[PBEsol on r2SCAN geometries] Ta_Ru in a-Ru46W28N26, average over sites (remark: not checked against measurements; a learned potential made the glass; only 1 site gave a value; sites were chosen for an easy hop of the host's atom): impurity–vacancy binding energy with a neighboring V_Ru (positive values mean attraction) = 0.31 eV, vacancy-hop activation energy relative to Ru self-diffusion (migration barrier difference minus binding energy) = -1.13 eV
[binary-encounter-Bethe (BEB) theory on G0W0 levels//ωB97X-D3(BJ)] gaseous Hf(NH2)3, name: triamidohafnium (remark: not checked against measurements): total cross section for ionization by electron impact at 8 eV = 0.695 Å², total cross section for ionization by electron impact at 10 eV = 1.37 Å², total cross section for ionization by electron impact at 12 eV = 2.56 Å², total cross section for ionization by electron impact at 15 eV = 4.46 Å², total cross section for ionization by electron impact at 20 eV = 7.51 Å², total cross section for ionization by electron impact at 30 eV = 11.3 Å²
[r2SCAN+rVV10] parallel bilayer of WGe2N4 with its upper layer shifted 1/6 of the cell's long diagonal from AbBcBbA AbBcBbA stacking, sites lettered from the bottom, anions in capitals, AbBcBbA BcCaCcB is at 1/3 (remark: not checked against measurements): energy referenced to the AbBcBbA BcCaCcB stacking configuration = 50.90 meV per unit cell, interlayer gap Δz between the interfacial atomic planes = 3.143 angstrom, potential step (top vacuum minus bottom vacuum) = 24.6 mV
[HSE06 hybrid DFT] zincblende GaP [F-43m], H(i)–Te(P) complex, Q = +1, S = 1/2, point group ~Cs (remark: this charge is never the stable one): total spin population on the Ga atoms = 0.47 electrons, total spin population on the H atoms = 0.20 electrons, total spin population on the P atoms = 0.32 electrons, total spin population on the Te atoms = 0.01 electrons
[r2SCAN on rescaled PBEsol geometries] Co [Fm-3m], unsupported 1.1-nm-thick nanosheet with (110) faces, made, conduction along [1-10] at 300 K, 9 atomic planes thick (remark: not checked against measurements; a lower magnetic state may have been missed): width-normalised Sharvin conductance GSh/W = 18.5 G₀/nm, ballistic conductance per unit cross-sectional area = 1.28 ×10¹⁵ S/m², ballistic conductance per unit area relative to bulk = 0.987, bulk-normalized conductivity (CRTA, same τ as bulk) = 0.936, majority-spin fraction of the ballistic conductance = 48 %
[r2SCAN+rVV10] bare Ru(0001), surface Ru atom (bonded to 9 Ru, and to 2 C of the adsorbate; level with the adsorbate-free surface's top heavy atom) beside intact adsorbed HfCp2Me2, coverage 0.99 per nm² (remark: partly dissociated, with a bond stretched by over 18%): shortest Ru–Ru bond = 2.59 angstrom, largest bond length d(Ru–Ru) = 2.73 angstrom, minimum substrate–adsorbate bond length d(Ru–C) = 2.44 angstrom, maximum Ru–C bond distance to the adsorbate = 2.50 angstrom
[PBE0-D3(BJ)//ωB97X-D3(BJ)] gas-phase ion-pair formation e⁻ + SeMe(NHtBu) → SeMe⁻ + NHtBu⁺ (rearranged) + e⁻ (remark: not checked against measurements): thermochemical threshold Eth(0 K) = 5.54 eV
[r2SCAN-D4/SMD//B3LYP-D4] the aqueous cleavage of the Si-C bond of Si(OH)3-CH3 (a cluster model of a low-k organosilicate) by HF2⁻, 4 further explicit waters, etchant at 1 mol/L, associative path (remark: this method missed its lab check; the change with temperature is unreliable): base-10 logarithm of the per-bond Eyring rate in s⁻¹ at 80 °C and an etchant concentration of 1 mol L⁻¹ = -9.3
[r2SCAN meta-GGA] indium zinc oxide (amorphous, 1 In per 3 Zn), O atom (bonded to 4 Zn; 3.46 Å from the defect) at interstitial H (charge -1; as H on metal; nearest metals Zn at 1.6 Å, In at 1.9 Å, Zn at 2.4 Å, Zn at 3.1 Å and Zn at 3.4 Å) (remark: not checked against measurements; a learned potential made the glass; usually not the lowest form at this charge; without the cell's charged background, about 0.2 eV higher per unit of positive charge; with the core hole its sign may differ): initial-state chemical shift of the O 1s binding energy from its mean in the defect-free film = 0.15 eV, defect-induced initial-state shift in the O 1s binding energy of the same atom = 0.16 eV
[DD-r2SCAN] HfZrO4 [Pc], Ta(Hf)–Mg(Hf) complex, ordered alloy, lowest-energy configuration for each charge state (remark: not checked against measurements): algebraically smallest eigenvalue of Pij, the elastic dipole tensor, in the -1 charge state with EF at the valence-band edge (positive if the crystal expands) = -5.8 eV, intermediate principal double-force moment of the defect (elastic dipole, positive = expansive), charge -1, Fermi level at the top of the valence band = -1.4 eV, largest principal value of the elastic dipole tensor in charge state -1 with the Fermi level at the VBM (positive for lattice expansion) = -0.5 eV
[LAK on r2SCAN geometries] a-In–Ga–Zn–O with cation ratio In:Ga:Zn = 1:3:6, O atom (bonded to 2 In and 2 Zn at 1.98 to 2.33 Å), undefected host, quenched structure no. 5 (remark: such values missed their lab check; a learned potential made the glass): nuclear quadrupole coupling constant C_Q of ¹⁷O = 3.61 MHz
[rev-vdW-DF2//r2SCAN+rVV10] CuCl(110), reaction Cu* + SMe2(g) → Cu(SMe2)* at a top Cu atom (originally bonded to 3 Cl), 1.60 nm² cell (remark: not checked against measurements; the whole slab distorted, so it may not be the real surface): ligand uptake energy (negative = exothermic) = -0.99 eV
[r2SCAN on HSE06 geometries] wurtzite GaN, Mn(Ga)–Li(Ga) complex, charge +1, spin 1/2, about Cs symmetry, nucleus: Ga with 4 N at 1.93 to 1.95 Å, 5.19 Å from the atom with the most spin (remark: the ground state is unsure; may not be the lowest state of this charge; may be spin-contaminated; the isotropic part lacks core polarization; in a test radical the isotropic part was over 25% off the all-electron value): isotropic hyperfine parameter a(⁶⁹Ga) = 97.6 MHz, axial hyperfine coupling constant b of ⁶⁹Ga (with A∥ = a + 2b) = -1.11 MHz
[r2SCAN with HSE06 band edges] InAl3As4 [P-43m], Ge(As) defect, ordered alloy (remark: this method missed its lab check): most positive stable charge state = 0.00 e, lowest value of q among the stable charge states = -1 e
[r2SCAN meta-GGA] PtAl2 [Fm-3m], Br(i) migration, Br on a Pt site with the Pt atom pushed out at rest, highest saddle for 3D diffusion, Br coordinated by 6 Al and 2 Pt, host Al displaced from lattice sites: Br vibrational energy ħω (lowest of three modes, frozen host lattice) = 13 meV, Br vibrational energy ħω (middle of three modes, frozen host lattice) = 16 meV, vibrational quantum hν of Br in a rigid host (stiffest of three modes) = 28 meV
[r2SCAN meta-GGA] 4H-SiC, Y(Si) defect, Si_k site, net magnetic moment 0 μB when the charge is +1 and 1 μB when it is 0 (remark: the spin is unsure; may be a broken-symmetry spin state; one charge would lose its carrier to a band; such energies were too low in their lab check): classical (Franck-Condon) emission energy for radiative electron capture at charge +1 = 2.38 eV, vertical optical ionization energy, hole to the valence band, initial charge state +1 = 0.22 eV
[r2SCAN+rVV10//rev-vdW-DF2] reaction SiHCl3* → SiHCl2* + Cl* on Si-terminated tetragonal MoSi2(112) precovered with 3.6 (Cp) per nm², simulation cell of 1.65 nm² in the surface plane (remark: the same calculation in rev-vdW-DF2 missed its lab check on clean surfaces' barriers; the barrier may be too high, as the path starts above the reactants' lowest state; the layer rearranges into a higher form than its reference, and a lower one may exist; the search may have missed a lower arrangement of the layer; DFT didn't follow the whole path; the clean surface's cell may differ in width): change in apparent activation energy relative to the clean surface, both measured from the gas phase = 1.23 eV
[r2SCAN+rVV10//rev-vdW-DF2] the reaction Sc(MeCp)3* → Sc(MeCp)2* + (MeCp)* on Al/Sc-terminated Al3Sc(111) precovered with 10.3 Sc per nm², 2.03 nm² cell (remark: the same calculation in rev-vdW-DF2 missed its lab check on clean surfaces' barriers; a lower path, on which other bonds change too, may exist; no saddle, as the path falls straight to the products; a reactant or product has no intact minimum): apparent barrier along the proposed path, referenced to the gas-phase reactant = -4.34 eV
[RPBE//rev-vdW-DF2] the reaction cyclo[CH(SiI3)CHCHCHCH]* → (Cp)* + SiI3* on Co/Si-terminated CoSi2(110) (remark: not checked against measurements): reaction energy E_rxn, non-interacting separate adsorbates = -0.88 eV
[r2SCAN+rVV10] SiO2(101) (α-cristobalite, 4.9 single silanols/nm²), band of the torsion of OH bonded to Hf (one mode per cell) at the reacting site after the step O-Hf(OMe)3* + H2O → O-Hf(OH)(OMe)2* + MeOH (earlier: Hf(OMe)4 monomer binds at O-H and loses OMe as MeOH), lateral cell size 1.6 nm² (remark: such values missed their lab check in r2SCAN+rVV10; the product may have lower forms; less sure, as it couples to atoms that were held): vibrational frequency in the harmonic approximation = 457 1/cm, ν̃_harm with H replaced by ²H = 350 1/cm
[HSE06 ΔSCF on r2SCAN+rVV10 geometries] clean wurtzite ZnO(10-10), surface Zn atom (bonded to H and 3 O; level with the adsorbate-free surface's top heavy atom) beside reacted Si2H6 (split into H4Si2 (on O and Zn) and 2 × H (on Zn)), adsorption density 0.75 nm⁻² (remark: its lab check passed, but had no case like this; its calibration, in a metal, may not carry over; other products may be lower): Zn 2p3/2 binding energy (referenced to the vacuum level of the adsorbate-free surface, calibrated to one measured line) = 1026.49 eV
[r2SCAN+rVV10//rev-vdW-DF2] CH3CH2I* dissociation to CH3CHI* + H* on CO/Rh(111) with 9.9 CO species/nm², simulation cell of 1.01 nm² in the surface plane (remark: the same calculation in rev-vdW-DF2 missed its lab check on clean surfaces' barriers; the layer rearranges into a higher form than its reference, and a lower one may exist; an adsorbed state may be short-lived; the slab's lower magnetic state isn't used): reverse activation energy relative to the separately adsorbed products = 0.55 eV
[ωB97M-V//r2SCAN+rVV10] hydroxylated bixbyite In2O3(111) with 3.4×10¹⁴ cm⁻² bridging OH groups, reaction OH* + EtOH → OEt* + H2O (surface group's replacement), 1.78 nm² slab cell (remark: not checked against measurements; the barrier may be largely the molecule's release from another site): Ea from the adsorbed state = 0.51 eV, energy of the transition state above the separated reactants = -0.73 eV, reverse reaction barrier measured from an intermediate = 0.27 eV, energetic span of the reaction path, desorption included (largest rise from any state to a later one) = 1.09 eV
[ωB97M-V/SMD//B3LYP-D4] cleavage of the Al–Sb bond by HBr in water for the AlCl2(H2O)-SbH2 cluster model of AlSb, extra explicit H2O: 3, etchant: 1 mol/L, preassociated, pathway: direct, no adduct (remark: this method missed its lab check; includes the metal's uptake of water; the metal may hold too few waters): electronic energy of the entrance-channel complex relative to the separated-reactant asymptote = -46.0 kJ mol⁻¹, electronic energy of transition state 1 (H transfer) vs. separated reactants = 3.5 kJ mol⁻¹, electronic energy of the intermediate relative to the separated reactants (with the bond whole and no new group other than water on the metal) = -117.8 kJ/mol, electronic energy of the second transition state relative to the separated reactants (Al-Br forms and Al-Sb breaks) = -66.6 kJ/mol, electronic energy of the product complex relative to the isolated reactants = -108.2 kJ mol⁻¹
[LC-ωPBE-D3(BJ)/SMD//B3LYP-D4] H3PO4-assisted Si-O hydrolysis step in aqueous etching of SiO2 (modeled by the Si(OSiH3)2Cl-OSiH3 cluster), associative pathway, 3 additional explicit waters, etchant concentration 1 mol/L (remark: this method missed its lab check): Gibbs free energy change from the separated reactants to the second intermediate, an adduct, at 25 °C = 44.0 kJ mol⁻¹, Gibbs free energy change from the isolated reactants to transition state 3 (silicon–oxygen bond scission) at 25 °C = 57.2 kJ mol⁻¹
[TASK] substitutional Si on the Ga site near the interface of Si3N4 on the polar faces of Al0.25Ga0.75N, depth 3.9 Å in Al0.25Ga0.75N, interface 2 = N-polar (000-1) Al0.25Ga0.75N meeting Si3N4, 4 N nearest neighbours (remark: one site in one model; shallow levels aren't counted): equilibrium defect charge state across the full band gap of Al0.25Ga0.75N = 1 e
[r2SCAN+rVV10//rev-vdW-DF2] atomic F overlayer on the Al-Ru co-terminated (110) face of RuAl, simulation cell of 1.01 nm² in the surface plane (remark: not checked against measurements; at best metastable in rev-vdW-DF2; the slab's lower magnetic state isn't used): mean energy of formation per adsorbate from F2(g) at 11.8 per nm² = -3.76 eV
[DFT (PBEsol)] Zr substitution for Al at the (101)[010] symmetric tilt GB in CuAl2 (θ phase), A = 0.92 nm² per solute (remark: not checked against measurements; a lower structure of the clean boundary exists): effect of solute on work of separation, per solute atom, Rice-Wang (positive = cohesion-enhancing, negative = embrittling), ground-state solute site on either fracture surface = 0.21 eV
[r2SCAN+rVV10] SiH3(NMe2) adsorbed on bare zinc-blende ZnS(110), molecular adsorption, coverage 0.82 nm⁻²: net Bader charge of the adsorbate = 0.09 e, E_vac(after adsorption) − E_vac(before adsorption) = -0.86 eV
[r2SCAN meta-GGA] a-In–Ga–Zn–O with cation ratio In:Ga:Zn = 1:2:1, O atom (bonded to 1 In and 2 Ga; 3.35 Å from the defect) at an O vacancy (charge 0; the missing O was bonded to 2 Ga and 2 Zn; nearest metals Ga at 1.3 Å, Zn at 1.8 Å, Zn at 2.0 Å, Ga at 2.4 Å and Ga at 3.2 Å) (remark: such values missed their lab check; a learned potential made the glass; includes a lasting rearrangement of the glass; the sign means little, as η is near 1): nuclear quadrupole coupling constant C_Q of ¹⁷O = 3.31 MHz, EFG asymmetry parameter η = 1
[r2SCAN meta-GGA] α-In2Se3-type monolayer of In2SeTe2 (Se-In-Te-In-Te from the bottom), reversed form (fourfold metal above) on the polar form's lattice, polar form being the one with its fourfold metal below (remark: not checked against measurements): energy relative to the polar phase = 10.70 meV per 5-atom cell, electrostatic potential step ΔV (upper minus lower vacuum) = 1.350 V
[r2SCAN ΔSCF on HSE06 geometries] Al2O3 on 4H-SiC(0001), Al atom (bonded to 3 O at 1.77 to 2.17 Å and 1 C at 1.91 Å; 2.1 Å from the defect's centre; 0.9 Å into the amorphous Al2O3 from the interface at the C face (000-1) of 4H-SiC) at an O vacancy (charge +2; 1.8 Å into the amorphous Al2O3 from the interface at the C face (000-1) of 4H-SiC) in a stack (remark: atoms' shifts narrowly missed their lab check; one small model of the interface; includes a wider rearrangement of the stack; atoms move off their sites; the frozen core made Al's shifts 12% off in test molecules): Al 2p core-level shift relative to the same atom in the defect-free structure = 1.15 eV